DFT results

Crystal; Case; Method; Remark; ¹⁷O quadrupolar coupling constant C_Q [MHz]; EFG asymmetry parameter η
amorphous InGaZnO₄ quenched at 270 K/ps; "O atom (bonded to 2 In and 2 Zn; 3.56 Å from the defect) at interstitial H (charge -1; as a hydroxyl; nearest metals Ga at 2.5 Å, In at 2.7 Å, Zn at 3.0 Å, In at 3.4 Å and In at 3.5 Å)"; r2SCAN meta-GGA; "such values missed their lab check; a learned potential made the glass; it may ionize in a larger cell; metals trap two of the electrons, and in HSE06 such forms are almost never as stable as charge +1"; 2.11; 0.70